First-principles data

gaseous Hf(SiH3)(OMe)3, name: trimethoxo(silyl)hafnium by ωB97M-V without VV10//ωB97X-D3(BJ) (remark: not checked against measurements) -> electronic contribution to the mean static polarizability 19.4 Å³
aqueous-phase peroxyacetic acid oxidation of the Si-H bond in a SiH(GeH3)F-H cluster representing SiGe, explicit solvation by 3 extra waters, 1 molar etchant, oxidation in more than one elementary step by ωB97M-V/SMD//B3LYP-D4 (remark: this method missed its lab check; the change with temperature is unreliable) -> Gibbs free energy of activation ΔG‡ at 80 °C for the greatest climb from the reactants or any previously reached minimum 100.1 kJ mol⁻¹, log10(k_Eyring/s⁻¹) per bond at 80 °C with 1 mol/L etchant -1.9
non-crystalline Ga2O3, Ga atom (bonded to 5 O at 1.87 to 2.08 Å), no defects, quench #1 by DFT (r2SCAN) (remark: such values missed their lab check; a learned potential made the glass) -> ⁷¹Ga QCC (C_Q) 7.5 MHz, quadrupolar asymmetry 0.76
amorphous Al2O3 with 7.2 OH per nm², H2 adsorbed on a full inhibitor layer of bis(dimethylamino)dimethylsilane (bound by SiMe2(NMe2)2 + H* → SiC4H12N* + C2H7N; 1.8 per nm²), 1.11 nm² cell by HSE06-D3(BJ)//r2SCAN+rVV10 (remark: r2SCAN+rVV10 missed its lab check on layers' densities and losses; one patch of a glass that a learned potential made; the slab has a lower form) -> molecular ΔE_ads (negative for binding) -0.10 eV
a-In-Zn-O (cation ratio In:Zn = 1:2), Zn atom (bonded to 4 O; 2.18 Å from the defect) at an O vacancy (charge +2; the missing O was bonded to 3 In and 2 Zn; nearest metals Zn at 2.2 Å, In at 2.4 Å, In at 2.4 Å, Zn at 2.4 Å and In at 2.6 Å) by LAK on r2SCAN geometries (remark: such values missed their lab check; a learned potential made the glass) -> nuclear quadrupole coupling constant C_Q of ⁶⁷Zn -12.8 MHz
cubic ruthenium aluminide (space group Pm-3m, cubic), Cu-for-Al substitution, rich limits from the elemental reference phases or the onset of spontaneous vacancy formation, neglecting secondary compound phases by RPBE on r2SCAN geometries (remark: not checked against measurements) -> dissolution energy of Cu from bulk Cu (Ru-rich) 0.95 eV, dissolution energy of Cu from bulk Cu (Al-rich) 2.22 eV
SiIN(C(CH3)(NCH3))(CH3)* → SiN(C(CH3)(NCH3))(CH3)* + I* on the Ni-terminated δ-Ni2Si(100) surface (b < a < c) by RPBE//rev-vdW-DF2 (remark: an adsorbate has partly split) -> forward activation barrier from the adsorbed reactant 0.02 eV
amorphous HfO2 film on amorphous SiO2, Si atom (bonded to 4 O at 1.63 to 1.65 Å; 0.2 Å into the amorphous HfO2 from the interface) in a stack by hybrid DFT (HSE06) (remark: one small model of the interface) -> Si IAO charge (ground state) 1.75 e
α-quartz silica (space group P3_221, trigonal), O interstitial neighboring the H interstitial, net spin moment: 1 μB for charge 0, 0 μB for charge -1, metastable defect configuration for charge -1 by hybrid DFT (HSE06) (remark: such values missed their lab check) -> reorganisation energy λ for q = 0, starting at the q = -1 equilibrium geometry 1.79 eV, Huang–Rhys factor for lattice relaxation after the charge-state change -1 → 0, evaluated in charge state 0 44, effective phonon energy ħΩ in charge state 0, along the 0/-1 configuration coordinate 35 meV, reorganisation energy λ for q = -1, starting at the q = 0 equilibrium geometry 2.28 eV, Huang–Rhys factor for lattice relaxation after the charge-state change 0 → -1, evaluated in charge state -1 49, effective phonon energy ħΩ in charge state -1, along the 0/-1 configuration coordinate 42 meV
reaction RhH(PF3)4(g) + AlH3(N(CH3)3)(g) → RhAl(s) + N(CH3)3(g) + 4 PF3(g) + 2 H2(g) by CCSD(T) with measured sublimation enthalpies and rev-vdW-DF2's formation energy of the solid -> enthalpy of reaction at 298 K -0.13 eV
CCHCHCCHC* fragmentation step giving CCHCHC* + CHC* on an Ru(0001) slab by rev-vdW-DF2 (remark: this method missed its lab check) -> forward activation barrier from the adsorbed reactant 1.11 eV
the reaction SiH3F* → SiH2F* + H* on Ir(211) by harmonic transition-state theory on r2SCAN+rVV10//rev-vdW-DF2 (remark: the same calculation in rev-vdW-DF2 missed its lab check on barriers; it probably has a faster way to split; no saddle was found on the path) -> log10(k1/s⁻¹), forward step, T = 200 °C 13.0, log10(k1/s⁻¹), forward step, T = 300 °C 13.0, log10(k1/s⁻¹), forward step, T = 400 °C 13.1, base-10 logarithm of the reactive sticking coefficient at 300 °C 0.0